Computed values

clean Pt(111) surface, one impact of a neutral 14.3 eV Xe atom, incidence angle 45° from the surface normal, impact parameters 0.89 and 1.11 Å to two top-layer Pt atoms, slab at 0 K | r²SCAN molecular dynamics (remark: one trajectory, not a mean) | depth of the lowest point of the Xe trajectory below the topmost target atom (negative above it): -1.77 angstrom | r_min(projectile–Pt) over the trajectory: 1.95 angstrom | highest recoil energy among the slab's platinum atoms: 6.02 eV